Calculated properties

Crystal, Symmetry, Case, Theory, Remark, Result
amorphous InGaZnO4, -, "reaction In-O + H2 → In-H + H-O of one molecule with one In-O bond, at one 2.2 Å bond picked for a low transition state, with the attacked In bonded to 5 O, and the leaving O to 2 Zn and 2 In at angles of 103°, 104° and 105° to the bond", r2SCAN+rVV10, "barely checked against measurements; a learned potential made the glass; other bonds change too; probably about 0.2 eV too low, to judge by coupled cluster on molecules; the search is unsure in glasses with a metal; reducing the cations instead may be far more favourable; includes a lasting rearrangement of the glass", transition-state energy relative to the gas-phase molecule and pristine glass 0.97 eV
"(001) surface of monoclinic ZrO2, hydroxylated with 7.5 bridging OH per nm²", -, "reaction O-Ta(NMe2)4* + H2O → O-Ta(NMe2)3(OH)* + HNMe2 (co-reactant's ligand exchange; following O-H* + Ta(NMe2)5 → O-Ta(NMe2)4* + HNMe2; the grafted Ta is bonded to two O of the surface), in-plane supercell area of 1.07 nm²", r2SCAN+rVV10, this method missed its lab check on barriers; a higher saddle may lie on the way; the barrier may be largely the molecule's release from another site; the saddle covers only a later part of the step, activation energy from the adsorbed state 0.89 eV; energy of the transition state with respect to the infinitely separated reactants 0.13 eV
gas-phase dissociative electron attachment e⁻ + BMe2(CH2Ph) → BMe(CH2Ph) + CH3⁻, -, -, r2SCAN-D4//ωB97X-D3(BJ), not checked against measurements, thermochemical onset at 0 K 4.22 eV
β-Si3N4(0001) with 6.0 Si-H and 6.0 NH per nm², -, "O atom (bonded to N of the surface) of reacted O3 (split into OH (with H from the slab, on Si), O (on Si) and O (on N)), surface concentration Γ = 0.67 nm⁻²", PBEsol ΔSCF on r2SCAN+rVV10 geometries, "not checked against measurements; other products may be lower; less sure, as electrons probably drifted into a level that the hole pulls down", ΔBE(O 1s) vs. O bonded to O in O3(g) -4.94 eV
"OH-terminated m-HfO2(-111) (terminal OH: 2.3 nm⁻², bridging OH: 2.3 nm⁻²)", -, "Al atom (in C2H6Al; bonded to 2 C, and to 2 O of the surface) of the adsorbed product of the step O-H* + AlMe3 → O-AlMe2* + CH4, surface concentration Γ = 0.76 nm⁻²", r2SCAN+rVV10, the product may have lower forms, d_min(Al–C) 1.95 Å; largest bonded Al–C distance 2.02 Å; shortest Al–O bond length to the surface 1.77 Å; d_max(Al–O_surf) 1.85 Å; height above the topmost non-hydrogen atom of the adsorbate-free surface 0.7 Å
fivefold site of ScF3(100), -, "reaction Sc* + THF(g) → Sc(THF)* at a top Sc atom (originally bonded to 5 F), surface area of 1.62 nm² per cell", r2SCAN+rVV10, not checked against measurements; includes a rearrangement of the surface, reaction energy of the ligand's uptake -1.84 eV
silicon, -, "Au_Si-Cr_i associate, lowest-energy configuration for each charge state", HSE06, -, "relaxation volume in charge state 0 10.2 Å3; formation energy sensitivity to equibiaxial tensile strain in the (001) plane for the defect with charge 0, ∂E_form/∂ε -78 meV/%; strain derivative of the defect formation energy for uniaxial stress along [110] (tensile strain positive), charge state 0, minimum over defect orientations -72 meV/%; rate of change of the formation energy with uniaxial-stress tensile strain along [110], q = 0, highest value over orientations -2 meV/%"
zircon-type hafnium orthosilicate, -, "B_Si-P_Si associate, charge -1, spin 1/2, about C1 symmetry, nucleus: B with 4 O at 1.50 to 1.51 Å, part of the defect, 3.79 Å from the atom with the most spin", PBEsol on HSE06 geometries, this charge is never the stable one, isotropic hyperfine parameter a for ¹¹B -0.07 MHz; axial part b of the boron-11 hyperfine tensor (where A∥ = a + 2b) 0.28 MHz; e²qQ/h for ¹¹B -0.20 MHz; Voronoi spin population of the atom 0.000 electrons
4H-silicon carbide, -, "defect pair of beryllium on the silicon site and vanadium on the silicon site, 4H polytype, charge -2, spin 1/2, on the hexagonal site of Si and the quasi-cubic site of Si, about Cs symmetry, nucleus: Si with 4 C at 1.85 to 1.89 Å, 2.96 Å from the atom with the most spin, mean of 2 alike", DD-PBE0 on HSE06 geometries, -, Voronoi spin population of the atom 0.007 electrons
"hydroxylated α-Al2O3(0001), with 15.3 bridging OH per nm²", -, "C atom (in a molecule with no bond to the surface; bonded to O and Co; one of 6 alike) of intact adsorbed dicobalt hexacarbonyl tert-butylacetylene, coverage 0.73 per nm²", PBEsol ΔSCF on r2SCAN+rVV10 geometries, "not checked against measurements; less sure, as electrons probably drifted into a level that the hole pulls down", "core-level C 1s binding-energy shift (relative to C bonded to O and Co in gaseous CCTBA, a mean over 6 such atoms) -0.96 eV"
a P vacancy near the interface of pseudomorphic In0.5Ga0.5P on GaAs(001), -, "6.3 Å into the In0.5Ga0.5P from interface 1, at a site bonded to 2 Ga + 2 In", TASK, one site in one model; a metastable level in HSE06; includes a wider rearrangement of the stack; the same calculation in HSE06 missed its lab check, (-2/-3) charge transition level above the VBM of GaAs 1.33 eV
the reaction Pt(CH3)2(CO)2* → Pt(CH3)2(CO)* + CO* on Si-terminated PtSi(011) (axes b < a < c) precovered with 17.7 Pt per nm², -, 1.58 nm² cell, harmonic transition-state theory on RPBE//rev-vdW-DF2, "an adsorbed state may be short-lived; it may split as it lands; may be too fast, as any rise to the separated fragments isn't counted", log10 of the forward rate constant in s⁻¹ at 200 °C 11.7; log10 of the forward rate constant in s⁻¹ at 300 °C 11.9; log10 of the forward rate constant in s⁻¹ at 400 °C 12.0
Ca/Nb co-doped orthorhombic Pbcn HfO2 with 6.25% Ca and 12.5% Nb on the cation sites, -, "relaxed lattice parameters and positions (zero stress), one Hf26Nb4Ca2O64 SQS, no configurational averaging", PBEsol, not checked against measurements, total energy difference with respect to the polar Pca2_1 polymorph 48.6 meV per formula unit
transition state in the aqueous cleavage of the Si-Si bond of SiH(OH)2-SiH3 (a cluster model of silicon) by water (helped by H3PO4), -, "3 further explicit waters, etchant at 1 mol/L, direct path with no adduct; at this point: Si-O forms, Si-Si breaks and 2 H transfers", B3LYP-D4/C-PCM, -, d(Si–Si) for the bond to the leaving group 3.104 Å; magnitude of the imaginary wavenumber 131 cm^-1; Si···O distance for the bond being formed 1.691 Å; ∠(incoming group···central atom–leaving group) 176 °
non-crystalline In-Zn oxide of metal composition In:Zn = 5:1, -, "In atom (bonded to 5 O; 3.87 Å from the defect) at interstitial H (charge -1; as H on metal; nearest metals In at 1.8 Å, In at 1.9 Å, In at 2.1 Å, Zn at 3.1 Å and In at 3.4 Å)", r²SCAN, "not checked against measurements; a learned potential made the glass; the structure isn't a minimum in HSE06; usually not the lowest form at this charge; without the cell's charged background, about 0.2 eV higher per unit of positive charge; with the core hole its sign may differ", "ΔEB(In 1s, initial state) with respect to the pristine-film In average 0.20 eV; initial-state In 1s core-level binding energy shift relative to the same atom in the defect-free structure -0.32 eV"
elementary step CCHCHO* + O* → CCHCO* + OH* on Pt(111), -, -, harmonic transition-state theory on RPBE//rev-vdW-DF2, -, "common logarithm of the rate constant of the forward reaction in s⁻¹ per site, at 200 °C and unit coverages 1.0; common logarithm of the rate constant of the forward reaction in s⁻¹ per site, at 300 °C and unit coverages 3.2; common logarithm of the rate constant of the forward reaction in s⁻¹ per site, at 400 °C and unit coverages 4.8; log10 of the reverse rate constant in s⁻¹ at 300 °C, per site at unit coverages -1.7"
normal near-interfacial Ge-Ge bond in a nitrided-GeO2-on-Ge structure ((001) orientation), -, "1.1 Å into the Ge from interface 2, at a site bonded to 3 Ge + 1 N, Fermi level at the VBM of Ge", HSE06, one site in one model; its rebonding leaves an atom further out short of a bond; not checked against measurements, ΔEf for charge +1 relative to the neutral site as built 1.27 eV
N2H4 adsorbed on Ru(0001) precovered with 5.9 Cl per nm², -, 1.02 nm² cell, rev-vdW-DF2, this method missed its lab check on clean surfaces, energy of adsorption (negative = exothermic) -1.83 eV; weakening of adsorption relative to the clean surface (positive if weaker) -0.09 eV
gallium(III) nitride, -, "Rh_Ga, charge -1, spin 3/2, about C3v symmetry, nucleus: Ga with 4 N at 1.90 to 1.96 Å, 3.2 Å from the atom with the most spin, mean of 3 alike", HSE06, the isotropic part lacks core polarization, ⁶⁹Ga A-tensor eigenvalue of least magnitude -0.18 MHz; intermediate-magnitude principal value of the ⁶⁹Ga hyperfine tensor -0.69 MHz; gallium-69 hyperfine parameter along the principal axis of strongest coupling -2.14 MHz
zinc-blende GaAs, F-43m, "As on Ga's site next to a vacancy of Ga, charge -2, spin 1/2, about Cs symmetry, nucleus: As with 3 Ga at 2.47 to 2.51 Å and 1 As at 2.54 Å, 4.19 Å from the atom with the most spin, mean of 2 alike", PBEsol on HSE06 geometries, the isotropic part lacks core polarization; in a test radical the isotropic part was over 25% off the all-electron value, "A_iso(⁷⁵As) 148 MHz; b(⁷⁵As) (anisotropic hf term, A∥ = a + 2b) 38.2 MHz"
tantalum monocarbide, "Fm-3m, no. 225", pure shear stress on the (110) plane in the [1-10] direction, r²SCAN, -, "bond distance r_Ta–C (bond with the largest elongation, shear strain 0%) 2.231 Å; bond distance r_Ta–C (bond with the largest elongation, shear strain 1.4%) 2.247 Å; bond distance r_Ta–C (bond with the largest elongation, shear strain 3.5%) 2.273 Å; bond distance r_Ta–C (bond with the largest elongation, shear strain 7%) 2.320 Å"
gas-phase reaction Hf(CH3)2Cp2 + Si(OH)(OSiH3)3 → Hf(CH3)2Cp(OH) + Si(OSiH3)3(cyclo[CHCHCHCHCH]), -, second reactant: a molecular model of a lone silanol; surface modeled: silica, PW6B95-D3(BJ) on a saddle from the learned potential OrbMol-v2, not checked against measurements; DFT didn't confirm this saddle, singlet TS electronic energy with respect to the isolated reactants 128.0 kJ mol⁻¹
single S atom adsorbed on monolayer 1T-PtS2, -, -, transition-state theory on PBEsol, "the same calculation in r2SCAN+rVV10 missed its lab check on barriers; the prefactor is assumed, and may be tenfold off", site-to-site jump frequency per path along the easiest direction at 25 °C 1.1e-08 s⁻¹; site-to-site jump frequency per path along the easiest direction at 100 °C 0.00020 s⁻¹; site-to-site jump frequency per path along the easiest direction at 250 °C 16 s⁻¹; site-to-site jump frequency per path along the easiest direction at 400 °C 9000 s⁻¹
aluminum nitride, -, "Ca_Al-Li_Al associate, charge 0, spin 1/2, about C1 symmetry, nucleus: Ca with 5 N at 2.21 to 2.89 Å, part of the defect, 2.48 Å from the atom with the most spin", DD-PBE0 on HSE06 geometries, -, CQ(⁴³Ca) -1.58 MHz; Voronoi spin population of the atom 0.013 electrons
(0001) slab in vacuum with 7 cation layers cleaved from bulk wurtzite GaN (space group P6_3mc), -, "2×2 periodicity with 3 × (OH⁻ on the positive-polarization face + H⁺ on the negative-polarization face), Y_Ga doping of 1 per 35 Å² cell in the outermost cation layer at the negative-polarization face", one-shot HSE06 on r2SCAN+rVV10 orbitals and geometries, the same calculation in r2SCAN+rVV10 missed its lab check, ΔE_seg of Y from the middle of the slab (favorable if < 0) -0.032 eV per Y
a (001) superlattice of anatase TiO2 and ZrO2, -, "5 and 1 cation planes in turn, stress-free, space group C2, the ideal anatase cell's axes a ≤ b", PBEsol, "the same calculation in r2SCAN+rVV10 missed its lab check; functionals disagree on whether it's polar; the cell is polar, so this may be a frozen ferroelectric's response", soft-mode frequency ωs in the a direction 216 cm^-1; wavenumber of the soft transverse optical phonon polarised along b 216 cm^-1; frequency of the soft mode polarized along c 339 cm^-1; soft-mode share of the a-axis lattice permittivity 0.27; soft-mode share of the b-axis lattice permittivity 0.27; soft-mode share of the c-axis lattice permittivity 0.36
cyclo[CH(CH2CH3)CH2CH2CH2CH2] adsorbed on Al/Ru-terminated RuAl(110), -, -, optB88-vdW//rev-vdW-DF2, the same calculation in rev-vdW-DF2 missed its lab check on binding energies, free energy of adsorption with harmonic vibrational contributions at 200 °C and 10 Pa 0.17 eV; free energy of adsorption with harmonic vibrational contributions at 300 °C and 10 Pa 0.45 eV; free energy of adsorption with harmonic vibrational contributions at 400 °C and 10 Pa 0.71 eV
"product complex (PC) for SiF3OCH3 + CH3OH → SiF2(OCH3)2 + HF (protolysis, gas phase)", -, singlet state, ωB97X-D3(BJ), -, Si-F internuclear distance for the bond broken in going from reactants to products 3.72 Å; Mayer bond order for the silicon–fluorine bond that undergoes cleavage in the reaction 0.00; H-O internuclear distance for the bond broken in going from reactants to products 1.66 Å; Mayer bond order for the hydrogen–oxygen bond that undergoes cleavage in the reaction 0.08; Si-O bond distance (bond that forms during the reaction) 1.63 Å; Mayer bond order of the new Si–O bond made by the reaction 1.12
Ga at an W site in a-W50Si20N30, -, "sample mean, one value per site", RPBE on r2SCAN geometries, not checked against measurements; a learned potential made the glass; some hops differ from the host atom's; only 2 sites gave a value; sites were chosen for an easy hop of the host's atom, binding energy of the solute–V_W pair at neighbouring sites (positive = bound) 0.49 eV; relative activation energy for vacancy hopping vs W (barrier difference less binding) -1.70 eV
CuAu-type InGaAs2, -, "S_As-V_Ga associate, atomically ordered alloy, global-minimum geometry for each charge state q", HSEsol, not checked against measurements, "relaxation volume in charge state 0 -16.1 Å3; formation energy sensitivity to equibiaxial tensile strain in the (001) plane for the defect with charge 0, ∂E_form/∂ε 32 meV/%; lower limit over orientations of the formation energy vs. tensile strain slope, [100] uniaxial stress in the tetragonal setting, charge 0 -14 meV/%; max ∂E_form/∂ε for uniaxial stress along tetragonal [100], tension positive, maximum taken over orientations, charge state q = 0 45 meV/%"
(101) face of α-cristobalite (SiO2) bearing 4.9 single silanols (≡Si–OH) per square nanometre, -, "reaction O-Si(NMe2)3* + H2O → O-Si(NMe2)2(OH)* + HNMe2 (co-reactant's ligand exchange; following O-H* + Si(NMe2)4 → O-Si(NMe2)3* + HNMe2; the grafted Si is bonded to one O of the surface), in-plane supercell area of 1.63 nm²", r2SCAN+rVV10, this method missed its lab check on barriers, activation energy from the adsorbed state 1.12 eV; energy of the transition state with respect to the infinitely separated reactants 0.39 eV; reverse activation energy relative to the adsorbed products 1.19 eV
"a C dangling bond (backed by three C, a C on a Si site of the top layer) with Sb in place of the C near the interface of SiO2 on the polar faces of 4H-SiC (model 4)", -, "1.1 Å into the 4H-SiC from interface 1, the Si face, (0001), of 4H-SiC against SiO2", TASK, one site in one model; shallow levels aren't counted, q (stable for all EF in the 4H-SiC gap) 0.00 e